DFT results

We ran r²SCAN+rVV10 on PO(OMe)3 adsorbed on bare Cu(111) (coverage 1.14 per nm², intact) and found that its shortest O-Cu bond length between adsorbate and surface is 2.08 angstrom, its largest C-O bond length change, adsorbed minus free molecule is 0.014 angstrom and its largest P-O bond length change, adsorbed minus free molecule is 0.013 angstrom.